NiAgAl (Cmcm) | optB88-vdW (remark: doubtful: it relaxed to a cell whose proportions differ from the given one's by over 8%) | calculated band gap 0.00 eV
Ni3Pb (Pm-3m) | HSE06 hybrid DFT | softest optical mode frequency at q = 0 (negative if unstable) 114.2 1/cm
Ba2MgF6 (I4/mmm) | DFT (PBEsol) | softest optical mode frequency at q = 0 (negative if unstable) 74.71 1/cm | mean electronic dielectric constant ε_∞ 2.561 | polarization-averaged long-wavelength refractive index 1.600 | n_e − n_o -0.013
K2PtS2 (Immm) | DFT (PBEsol) | calculated band gap 1.16 eV
Pt3CuAl2 (P3m1) | WC | V/N 14.6 Å³ per atom
In2SnI4 (C2/m), at 0.5 GPa | PET-OMAD-S (machine-learned potential) | V/N 35.8 Å³ per atom
CdGaAsS (R3m), -1% biaxial strain in the (0001) plane | evGW0@PBEsol | calculated band gap 1.44 eV
Ni3Sn-type Ti3In | DFT (PBEsol) | E_f -0.17 eV per atom
Ga2SeS4 (C2/m) | MACE-MPA-0+D3(BJ) (machine-learned potential) | V/N 22.4 Å³ per atom
MoRh2Cu (Pmmm) | HSE06 hybrid DFT (remark: without LO-TO splitting) | top zone-centre optical mode 234 1/cm
Y3Co2Ga (P4/mmm), -2.25% biaxial strain in the (001) plane | LDA (VWN) | net spin moment 0.14 μB per atom
Sc2PtAg (P4/mmm) | PET-OMat-S (machine-learned potential) | bulk modulus K 98 GPa